Simulation summary

When orthorhombic mercury selenide HgSe (Pnma) is calculated with PET-OMat-S+D3(BJ) (machine-learned potential), the ΔE$_{f}$ is -0.13 eV per atom. Experiment gives HgSe (F-43m) a formation enthalpy of -10.4 kcal/mol (298 K).
When monoclinic ordered CaI$_{0.5}$Cl$_{1.5}$ (Cm) is calculated with LDA, the volume per atom is 29.3 Å³ per atom.
We ran LDA on orthorhombic Se2 Si1 (C222) and found that its computed minimum direct band gap is 0.661 eV.
When hexagonal SrMgZn$_{4}$ intermetallic (P6/mmm) is calculated with HSE06, the lowest optical phonon frequency at Γ (imaginary shown as negative) is 72.89 cm-1.